Simulation summary

## SnSiS3 in R3c
hybrid DFT (HSE06) results
remark: doubtful: it includes the strain energy of another functional's geometry
alloy formation enthalpy from the R-3 parent compounds Si2S3 and Sn2S3: -125.8 meV atom⁻¹

## ordered Sn1.5Si0.5S3 in R3
hybrid DFT (HSE06) results
remark: doubtful: it includes the strain energy of another functional's geometry
alloy formation enthalpy from the R-3 parent compounds Si2S3 and Sn2S3: -42.83 meV atom⁻¹